## Cd(PF<sub>6</sub>)Cl (space group P1, triclinic)
r2SCAN+rVV10 results
electron density of states mass: 0.62 m_e
effective density of conduction states at 300 K: 1.2e+19 per cm³
distance to the next conduction band: 4.13 eV
hole mass: 13 m_e
hole density of states mass: 19 m_e
effective density of valence states at 300 K: 2.1e+21 per cm³

## gadolinium dichloride (space group R3m, rhombohedral)
r2SCAN+rVV10 results
electron density of states mass: 5.5 m_e
effective density of conduction states at 300 K: 3.3e+20 per cm³
distance to the next conduction band of its spin: 0.14 eV
distance to the conduction bottom of the other spin: 0.77 eV
hole mass: 0.63 m_e
hole density of states mass: 0.40 m_e

## CsMo2O3(PO4)2 (space group P21/c)
r2SCAN+U results
electron density of states mass: 13 m_e
effective density of conduction states at 300 K: 1.1e+21 per cm³
distance to the next conduction band of its spin: 0.00 eV
hole mass: 16 m_e
hole density of states mass: 10 m_e
effective density of valence states at 300 K: 8.4e+20 per cm³

## TlBi<sub>2</sub>O<sub>4</sub>Cl (space group P4/mmm, tetragonal)
r²SCAN results
electron density of states mass: 0.32 m_e
effective density of conduction states at 300 K: 4.5e+18 per cm³
distance to the next conduction band: 0.73 eV
hole mass: 1.0 m_e
hole density of states mass: 2.6 m_e
effective density of valence states at 300 K: 1e+20 per cm³

## Ba<sub>2</sub>ZnPuS<sub>5</sub> (space group Cmc2<sub>1</sub>, orthorhombic)
r2SCAN+rVV10 results
electron density of states mass: 7.2 m_e
effective density of conduction states at 300 K: 4.8e+20 per cm³
distance to the next conduction band of its spin: 0.00 eV
distance to the conduction bottom of the other spin: 1.34 eV
hole mass: 3.3 m_e
hole density of states mass: 2.6 m_e

## Ca<sub>3</sub>BN<sub>3</sub> (space group P4/mmm, tetragonal)
r²SCAN results
electron density of states mass: 0.42 m_e
effective density of conduction states at 300 K: 6.7e+18 per cm³
distance to the next conduction band: 0.80 eV
hole mass: 0.83 m_e
hole density of states mass: 2.9 m_e
effective density of valence states at 300 K: 1.2e+20 per cm³

## Y2MoO4(SeO3)2 (space group P-1)
r²SCAN results
electron density of states mass: 11 m_e
effective density of conduction states at 300 K: 9.1e+20 per cm³
distance to the next conduction band: 0.00 eV
hole mass: 11 m_e
hole density of states mass: 9.7 m_e
effective density of valence states at 300 K: 7.6e+20 per cm³

## PS (space group P2<sub>1</sub>/c, monoclinic)
r2SCAN+rVV10 results
electron density of states mass: 2.6 m_e
effective density of conduction states at 300 K: 1e+20 per cm³
distance to the next conduction band: 0.03 eV
hole mass: 1.3 m_e
hole density of states mass: 1.4 m_e
effective density of valence states at 300 K: 4.1e+19 per cm³

## HgMnTc<sub>2</sub>O<sub>8</sub> (space group P-3m1, trigonal)
r2SCAN+U+rVV10 results
electron density of states mass: 5.6 m_e
effective density of conduction states at 300 K: 3.3e+20 per cm³
distance to the next conduction band of its spin: 0.01 eV
hole mass: 7.2 m_e
hole density of states mass: 4.8 m_e
effective density of valence states at 300 K: 2.6e+20 per cm³

## C<sub>6</sub>H<sub>7</sub>NO<sub>3</sub> (space group P2<sub>1</sub>/m, monoclinic)
r2SCAN+rVV10 results
electron density of states mass: 2.9 m_e
effective density of conduction states at 300 K: 1.2e+20 per cm³
distance to the next conduction band: 0.76 eV
hole mass: 2.8 m_e
hole density of states mass: 3.7 m_e
effective density of valence states at 300 K: 1.8e+20 per cm³

## Na3Sm2TmSe6 (space group No. 12)
r2SCAN+rVV10 results
electron density of states mass: 1.3 m_e
effective density of conduction states at 300 K: 3.7e+19 per cm³
distance to the next conduction band: 0.37 eV
hole mass: 0.85 m_e
hole density of states mass: 1.6 m_e
effective density of valence states at 300 K: 4.9e+19 per cm³

## Sr<sub>4</sub>P<sub>2</sub>IBr (space group R-3m, rhombohedral)
r2SCAN+rVV10 results
electron density of states mass: 1.1 m_e
effective density of conduction states at 300 K: 2.8e+19 per cm³
distance to the next conduction band: 0.55 eV
hole mass: 3.2 m_e
hole density of states mass: 5.5 m_e
effective density of valence states at 300 K: 3.2e+20 per cm³